Calculated properties

Q: What does r²SCAN give for TaTiN2 (P-6m2) (remark: doubtful: it includes the strain energy of another functional's geometry)?
A: The energy relative to the Imm2 order with 62% unlike pairs is -43.53 meV/atom.

Task: estimate the MACE-MPA-0 (machine-learned potential) result for Ta2CN (Cm).
Answer: energy relative to the Imm2 order with 62% unlike pairs -3.161 meV/atom